[r2SCAN on HSE06 geometries] wurtzite AlN, Cd-on-Al substitution, charge 0, spin 1/2, about C3v symmetry, nucleus: Al with 4 N at 1.87 to 1.90 Å, 1.9 Å from the atom with the most spin, mean of 3 alike (remark: the isotropic part lacks core polarization): isotropic ²⁷Al HFCC = -19.8 MHz, ²⁷Al anisotropic hyperfine constant b (A∥ = a + 2b) = 0.50 MHz
[PBEsol on HSE06 geometries] α-Al2O3 (space group R-3c), O–Y complex (O_{i}–Y_{Al}), charge -1, spin 1/2, about C1 symmetry, nucleus: Al with 6 O at 1.84 to 2.02 Å, 1.84 Å from the atom with the most spin (remark: this charge is never the stable one; the isotropic part lacks core polarization): isotropic ²⁷Al HFCC = -12.4 MHz, ²⁷Al anisotropic hyperfine constant b (A∥ = a + 2b) = 1.08 MHz
[DD-PBE0 on HSE06 geometries] C-type Y2O3, H–Al complex (H_{i}–Al_{Y}), charge 0, spin 1/2, on the Y site with 6 O at a mean 2.28 Å, about C1 symmetry, nucleus: Al with 4 O at 1.85 to 1.89 Å, part of the defect, 4.0 Å from the atom with the most spin (remark: this charge is never the stable one; the isotropic part lacks core polarization): isotropic ²⁷Al HFCC = -0.53 MHz, ²⁷Al anisotropic hyperfine constant b (A∥ = a + 2b) = 0.34 MHz